Calculated properties

According to r2SCAN+rVV10, BaSnS3 [Pnma] has a density of 4.79 g/cc, an energy relative to competing phases of -18 meV/atom and a cohesive energy per atom of 4.36 eV/atom. In the lab, BaSnS3 (monoclinic) shows a density of 4.14 g/cm³ (experimental).
At the r2SCAN level, beta-AgVO$_3$ [No. 8] shows a density of 5.51 g/cc, an energy relative to competing phases of -11 meV/atom and a cohesive energy per atom of 5.05 eV/atom. As measured, AgVO3 (orthorhombic) has a density of 5200 kg/m³.
At the r2SCAN+rVV10 level, monoclinic SiBr$_2$Cl$_2$ [No. 15] shows a density of 2.82 g/cc, an energy relative to competing phases of 9 meV/atom and a cohesive energy per atom of 3.27 eV/atom.
At the r2SCAN+rVV10 level, monoclinic CaInO$_2$Cl [No. 12] shows a density of 4.14 g/cc, an energy relative to competing phases of 48 meV/atom and a cohesive energy per atom of 4.79 eV/atom.
At the r2SCAN level, tetragonal Cu$_4$ZrS$_4$ [No. 121] shows a density of 4.72 g/cc, an energy relative to competing phases of 121 meV/atom and a cohesive energy per atom of 4.32 eV/atom.
At the r2SCAN level, YNi9Zn2 [P4/mbm] shows a density of 8.33 g/cc, an energy relative to competing phases of 19 meV/atom, a cohesive energy per atom of 4.29 eV/atom and a DOS(E$_F$) of 0.85 per eV per atom.
At the r2SCAN+rVV10 level, rhombohedral Tl$_2$SnAs$_2$O$_6$ [No. 166] shows a density of 7.31 g/cc, an energy relative to competing phases of 0 meV/atom and a cohesive energy per atom of 4.24 eV/atom.
According to r2SCAN+rVV10, tetragonal Sr$_5$Sn$_2$Bi [No. 140] has a density of 4.95 g/cc and a cohesive energy per atom of 3.29 eV/atom.
According to r2SCAN, tetragonal ScAu$_4$ [No. 87] has a density of 15.63 g/cc, an energy relative to competing phases of -36 meV/atom, a cohesive energy per atom of 4.10 eV/atom and a DOS(E$_F$) of 0.29 per eV per atom.
According to r2SCAN, rhombohedral NbZn$_3$Ga$_3$ [No. 166] has a density of 7.07 g/cc, an energy relative to competing phases of -2 meV/atom, a cohesive energy per atom of 2.97 eV/atom and a DOS(E$_F$) of 0.20 per eV per atom.
At the r2SCAN level, cubic NbMnCo$_2$ [No. 225] shows a density of 8.32 g/cc, an energy relative to competing phases of -70 meV/atom, a cohesive energy per atom of 4.99 eV/atom and a DOS(E$_F$) of 0.48 per eV per atom.
According to r2SCAN+rVV10, FeGa3 [P42/mnm] has a density of 7.16 g/cc, an energy relative to competing phases of -21 meV/atom and a cohesive energy per atom of 3.61 eV/atom.
At the r2SCAN level, HfGe2 [Cmcm] shows a density of 10.07 g/cc, an energy relative to competing phases of -20 meV/atom, a cohesive energy per atom of 5.19 eV/atom and a DOS(E$_F$) of 0.26 per eV per atom.
At the PBEsol level, orthorhombic VCr$_2$C$_2$ [No. 63] shows a density of 6.64 g/cc, an energy relative to competing phases of 87 meV/atom and a DOS(E$_F$) of 0.70 per eV per atom.
At the r2SCAN level, Na4MgGe2Se6 [C2] shows a density of 3.89 g/cc, an energy relative to competing phases of -8 meV/atom and a cohesive energy per atom of 3.28 eV/atom.
According to r2SCAN, monoclinic Zr$_2$TiN$_2$ [No. 12] has a density of 6.36 g/cc, an energy relative to competing phases of 9 meV/atom, a cohesive energy per atom of 6.77 eV/atom and a DOS(E$_F$) of 0.35 per eV per atom.